DFT results

PdNiGeSi in Pmn21, (100) surface, 3.4 Å film by PBE -> average nearest-neighbor distance ⟨dNN⟩ 2.274 Å, film thickness measured between the outermost atomic centers 2.231 Å, shortest interatomic contact 2.194 Å
L10 PtCo, (110) slab, film 9.4 angstroms in thickness by PBEsol -> average nearest-neighbor distance ⟨dNN⟩ 2.574 Å, film thickness measured between the outermost atomic centers 7.489 Å, shortest interatomic contact 2.550 Å
CoPd in P-6m2, (11-20) surface, 4.0 Å film by PBEsol -> average nearest-neighbor distance ⟨dNN⟩ 2.392 Å, film thickness measured between the outermost atomic centers 2.744 Å, shortest interatomic contact 2.164 Å
Ag2GeS3 in Cmc21, (010) surface, 7.0 Å film by PBE -> average nearest-neighbor distance ⟨dNN⟩ 2.297 Å, film thickness measured between the outermost atomic centers 4.550 Å, shortest interatomic contact 2.138 Å
RuHf, (110) thin film, roughly 9 Å in thickness, outermost Hf sites occupied by Al by PBE -> average nearest-neighbor distance ⟨dNN⟩ 2.638 Å, thickness between the outermost atoms 6.550 Å, separation between a replacement atom and the closest atom in the rest of the thin film 2.642 Å
InGa2AlSb4 in P3m1, (11-20) surface, 8.8 Å film by PBEsol -> average nearest-neighbor distance ⟨dNN⟩ 2.659 Å, film thickness measured between the outermost atomic centers 7.597 Å, shortest interatomic contact 2.607 Å
PdCo2Fe in P4mm, No. 99, (110) slab, film 7.5 angstroms in thickness by PBE -> average nearest-neighbor distance ⟨dNN⟩ 2.438 Å, film thickness measured between the outermost atomic centers 5.899 Å, shortest interatomic contact 2.336 Å
ordered Ta0.5Nb0.5N in Pmc2_1, No. 26, (010) slab, film 11.5 angstroms in thickness by PBE -> average nearest-neighbor distance ⟨dNN⟩ 2.027 Å, film thickness measured between the outermost atomic centers 9.906 Å, shortest interatomic contact 1.968 Å
TiCrCl6 in R3, sheet, 2 layers by rev-vdW-DF2 -> average nearest-neighbor distance ⟨dNN⟩ 2.370 Å, thickness between the outermost atoms 8.495 Å, mean interlayer d-spacing 5.775 Å
SnPbTe2 in R-3m, No. 166, (11-20) slab, film 4.5 angstroms in thickness by PBEsol -> average nearest-neighbor distance ⟨dNN⟩ 2.959 Å, film thickness measured between the outermost atomic centers 2.315 Å, shortest interatomic contact 2.935 Å
Zn, (10-10) film, about 11 Å thick, with In for the outermost Zn by PBEsol -> average nearest-neighbor distance ⟨dNN⟩ 2.586 Å, thickness between the outermost atoms 10.22 Å, separation between a replacement atom and the closest atom in the rest of the thin film 3.054 Å
corundum (Al2O3), (10-11) slab, film 9.9 angstroms in thickness by PBE -> average nearest-neighbor distance ⟨dNN⟩ 1.807 Å, film thickness measured between the outermost atomic centers 9.750 Å, shortest interatomic contact 1.720 Å
zinc-blende GaN, (110) slab, film 6.4 angstroms in thickness by PBEsol -> average nearest-neighbor distance ⟨dNN⟩ 1.886 Å, film thickness measured between the outermost atomic centers 4.831 Å, shortest interatomic contact 1.846 Å
CdBaSbF in P4/nmm, No. 129, (100) slab, film 9.3 angstroms in thickness by PBE -> average nearest-neighbor distance ⟨dNN⟩ 2.724 Å, film thickness measured between the outermost atomic centers 7.268 Å, shortest interatomic contact 2.509 Å
SnPbS2 in R-3m, No. 166, (11-20) slab, film 4.2 angstroms in thickness by PBE -> average nearest-neighbor distance ⟨dNN⟩ 2.662 Å, film thickness measured between the outermost atomic centers 2.094 Å, shortest interatomic contact 2.632 Å
W5Ti in Cmmm, No. 65, (010) slab, film 13.5 angstroms in thickness by PBE -> average nearest-neighbor distance ⟨dNN⟩ 2.705 Å, film thickness measured between the outermost atomic centers 11.17 Å, shortest interatomic contact 2.667 Å